Calculated properties

## p(2×2)-reconstructed Si(100) slab (initially adsorbate-free, tilted dimers) with Cl added at a surface density of 1.7 nm⁻², recoil ejection of SiCl from the surface, center-of-mass impulse on SiCl along the outward normal, with its Si atom 1.93 Å below the highest atom and 3 Si-Si bonds to the substrate, cell area 1.18 nm², T = 0 K
RPBE on r²SCAN geometries results
remark: the same calculation in r2SCAN missed its lab check on differences between elements' cohesive energies
unrelaxed binding energy of SiCl (cost of removal as a neutral unit, all atoms fixed): 5.16 eV

## H/Si$_{0.5}$Ge$_{0.5}$(100)-(2×1) (1 H per dimer atom) + HCl (4.9 nm⁻²), recoil ejection of SiCl3 from the surface, 1.22 nm² cell, 0 K, initial velocity along the outward normal given to the whole SiCl$_3$ unit, which is anchored by 1 Si-Ge bond and whose Si sits 1.18 Å below the top atom
r²SCAN+rVV10 on r²SCAN geometries results
remark: not checked against measurements
unrelaxed binding energy of SiCl$_3$ (cost of removal as a neutral unit, all atoms fixed): 3.07 eV